K2SrH2Br2 (P4/mmm)
functional: r²SCAN+D3(BJ)
a: 4.674 Å
theoretical density: 2.446 g cm⁻³
average nearest-neighbor distance: 2.822 Å
smallest first-neighbour distance of strontium: 2.337 Å
maximum distance from Sr to its first-shell neighbors: 2.337 Å

magnesium oxide (MgO), under 10 GPa pressure
functional: PBEsol
average electronic part of the relative permittivity: 3.100
zero-frequency electronic refractive index (directional average): 1.761
birefringence Δn (ne − no): 0.000
experiment: MgO (Fm-3m) at ambient pressure: electronic permittivity 2.944 (single crystal, 300 K); MgO (periclase, Fm-3m) at ambient pressure: refractive index 1.74 (visible light)

ordered In0.5Al0.5N (P3m1), +1% uniaxial strain parallel to [0001]
functional: PBE
strain energy: 1.111 meV/atom
σ_uniaxial (tensile > 0): 2.646 GPa

Li2PbMgP2O8 (P-3), lattice fixed to that of Li2BaMgP2O8
functional: revPBE+D3(BJ)
remark: doubtful
directionally averaged hole effective mass (harmonic mean): 4.555 m₀

yttrium niobium oxide (YNbO4) (P21/c), -1.5% biaxial strain parallel to (100), zero out-of-plane strain
functional: LDA
strain energy: 7.433 meV/atom
average in-plane stress (σxx + σyy)/2 (tensile > 0): -6.105 GPa

ordered In0.8Al0.2P0.4Sb0.6 (R3m), (0001) biaxial strain, ε = +2.25%
functional: PBEsol
volume: 30.6 Å^3/atom

zinc-blende ZnS (F-43m)
functional: r2SCAN
melting point: 1841 K
experiment: ZnS (phase not stated): melting point 1700 °C

CoAu5Cu4 intermetallic (Imma)
functional: PBE
volume: 15.0 Å^3/atom